Cd₃SeTe₂ (P3m1, trigonal), +2% strain applied along the [0001] axis; DFT (PBEsol) (remark: doubtful: the gap is so narrow that the bands may be crossed or inverted); calculated energy gap: 0.11 eV
SbB₅P₆ (Amm2, orthorhombic); PBE+D3; calculated energy gap: 0.00 eV
FeSi-type OsSi, biaxially strained by -1% in the (111) plane; GW (G0W0 from PBE); calculated energy gap: 0.80 eV [measured: unstrained OsSi (cubic, P213): band gap = 0.34 eV]
ZnCdCl4, sheet; vdW-DF; calculated energy gap: 4.10 eV
cubic SnCsBr₃ (Pm-3m, cubic); PBE+SOC; calculated energy gap: 0.32 eV
2H-AlP, 2 GPa; GW (G0W0 from PBE); calculated energy gap: 2.77 eV [measured: AlP (phase not stated) at ambient pressure: band gap = 2.45 eV (approximate)]
rutile FeF₂ (P4₂/mnm, tetragonal); HSE03; calculated energy gap: 3.44 eV
In₃P₂As (P3m1, trigonal); HSE06@PBE; calculated energy gap: 1.06 eV
V₃Ta₅N₈ (Fmm2, orthorhombic); DFT (PBE); calculated energy gap: 0.00 eV
wurtzite LiF (P63mc), -1% biaxial strain in the (11-20) plane; PBE0@PBE; calculated energy gap: 10.67 eV [measured: unstrained LiF (Fm-3m): band gap = 14.2 eV]
ordered Zr₀.₂₅Ti₀.₇₅O₂ (C2/m, monoclinic), 12 GPa; DFT-LDA; calculated energy gap: 2.08 eV
PbK₄CSe (R3m, rhombohedral); r2SCAN meta-GGA; calculated energy gap: 1.12 eV
PbCP₂H₅I₃ (Amm2, orthorhombic); HSE06@PBE; calculated energy gap: 1.31 eV
AlB₄N₄P (Cm, monoclinic), 7.5 GPa; rev-vdW-DF2 (remark: doubtful: the gap is so narrow that the bands may be crossed or inverted); calculated energy gap: 0.06 eV
In₈N₅As₃ (Pm, monoclinic); HSE06 hybrid DFT (remark: doubtful: the step to a band edge, which was taken from another method's bands, may not hold here); calculated energy gap: 0.00 eV
Rb3TaNb2O9 (Cm), on the lattice of K3TaNb2O9; HSE06@PBE; calculated energy gap: 3.83 eV
AlBN₂, nanosheet; PBE+D3; calculated energy gap: 3.32 eV
ordered Si₁.₅Ge₀.₅C (I-4m2, tetragonal), biaxially strained by -3% in the (001) plane; vdW-DF-cx; calculated energy gap: 0.00 eV
In3GaAlP5 (Imm2), +1.8% shear strain between [100] and [010]; AM05; calculated energy gap: 1.20 eV
ordered Ge₁.₅Si₁.₅N₄ (P31c, trigonal); PBE0@PBE; calculated energy gap: 5.86 eV
TaW2MoSe8 (P3m1), -2.4% biaxial strain in the (0001) plane; PBE+D3(BJ); calculated energy gap: 0.00 eV
InAlO3 (P63/mmc); mBJ; calculated energy gap: 4.07 eV
InAu₂Tm (Fm-3m, cubic), in the unit cell of TmCu₂In; PBE+U; calculated energy gap: 0.00 eV
MoW₂O₉ (Cmmm, orthorhombic), biaxially strained by -1.5% in the (001) plane; HSE06@PBE; calculated energy gap: 1.87 eV